DFT results

Q: What does r2SCAN give for the Σ7(321)[1̄11] symmetric tilt GB of CsCl-type RuAl with W replacing Ru (1.0 solute atoms per nm²) (remark: not checked against measurements)?
A: The segregation energy relative to the equivalent site in bulk RuAl (negative if bound), most stable site is -0.56 eV.